DFT results

Al/V co-doped tetragonal ZrO<sub>2</sub> (P42/nmc) with 9.38% Al and 9.38% V on the cation sites, fully relaxed, single Zr<sub>26</sub>Al<sub>3</sub>V<sub>3</sub>O<sub>64</sub> SQS
functional: HSE06 on r2SCAN+rVV10 geometries
remark: not checked against measurements; the polar phase is strongly distorted; the tetragonal cell is distorted, and is tetragonal only on average
HOMO energy relative to the polar Pca2_1 phase, anion-aligned: 0.03 eV
anion-aligned conduction band edge, with the polar Pca21 phase's conduction band edge as zero: 0.47 eV